Simulation summary

At the ωB97M-V/SMD//B3LYP-D4 level, the second transition state in the aqueous cleavage of the Si-Ge bond of Si(GeH3)(OH)F-GeH3 (a cluster model of SiGe) by HF2⁻ (3 further explicit waters, etchant at 1 mol/L, associative path; at this point: Si-Ge breaks) (remark: the vibrations don't confirm a saddle) shows a Wiberg bond order (WBO) of the silicon–germanium bond to the leaving group of 0.15, an IAO partial charge of the central Si of 1.60 e and a charge of the departing Ge atom in the intrinsic atomic orbital basis of -0.36 e.
At the ωB97M-V/SMD//B3LYP-D4 level, TS2 of the aqueous Si(GeH3)(OH)2-GeH3 + H2O reaction (Si–Ge cleavage, cluster model of SiGe) (3 further explicit waters, in pure water, associative path; at this point: Si-Ge breaks and H transfer) shows a Wiberg bond order (WBO) of the silicon–germanium bond to the leaving group of 0.16, an IAO partial charge of the central Si of 1.49 e and a charge of the departing Ge atom in the intrinsic atomic orbital basis of -0.38 e.
According to ωB97M-V/SMD//B3LYP-D4, the intermediate formed when HO2⁻ oxidizes the Si-Ge bond of the SiGe model cluster SiF3-Ge(GeH3)3 in water (3 further explicit waters, etchant at 1 mol/L, multistep oxidation; at this point: adduct) has a Wiberg bond order (WBO) of the silicon–germanium bond to the leaving group of 0.81, an IAO partial charge of the central Si of 1.72 e, a charge of the departing Ge atom in the intrinsic atomic orbital basis of -0.23 e and a bond order (Wiberg) of the new Si–O linkage of 0.55.
At the ωB97M-V/SMD//B3LYP-D4 level, the first TS of the aqueous SiH2(GeH3)-GeH3 + HF reaction (Si-Ge bond breaking, cluster model of SiGe) (2 further explicit waters, etchant at 1 mol/L, associative path; at this point: Si-F forms and 2 H transfers) shows a Wiberg bond order (WBO) of the silicon–germanium bond to the leaving group of 0.69, an IAO partial charge of the central Si of 0.67 e, a charge of the departing Ge atom in the intrinsic atomic orbital basis of -0.03 e and a Wiberg bond order of the Si–F bond being formed of 0.37.
At the ωB97M-V/SMD//B3LYP-D4 level, the third transition state in the aqueous cleavage of the Si-Ge bond of SiH2(GeH3)-GeH3 (a cluster model of SiGe) by HF (6 further explicit waters, etchant at 1 mol/L, associative path; at this point: H transfer) shows a Wiberg bond order (WBO) of the silicon–germanium bond to the leaving group of 0.03, an IAO partial charge of the central Si of 0.93 e and a charge of the departing Ge atom in the intrinsic atomic orbital basis of -0.15 e.
According to ωB97M-V/SMD//B3LYP-D4, the second intermediate in the aqueous-phase oxidation of the Si-Ge bond of SiH(OH)2-GeH3 by H2SO5, with SiH(OH)2-GeH3 modelling SiGe (3 further explicit waters, etchant at 1 mol/L, its parts already together, multistep oxidation; at this point: adduct) has a Wiberg bond order (WBO) of the silicon–germanium bond to the leaving group of 0.90, an IAO partial charge of the central Si of 1.22 e and a charge of the departing Ge atom in the intrinsic atomic orbital basis of 0.19 e.